Task: estimate the DFT-LDA result for hexagonal CrSi2 (uniaxially strained by -2% along [11-20]).
Answer: calculated VBM–CBM gap 0.33 eV
As measured, unstrained CrSi2 (C40, P6222) has a band gap of 0.35 eV (thermal gap, resistivity and Hall effect).

Q: What does DFT-LDA give for hexagonal MnO in P63mc, #186?
A: The density of electronic states g(E) within roughly 0.2 eV on either side of the Fermi level is 0.423 states/eV per atom, the spin polarization near the Fermi level is -32.82 % and the maximum site-projected spin moment is 3.916 μB.
Measurements on MnO (Fm-3m) find an ordered moment of 4.79 μB (for Mn).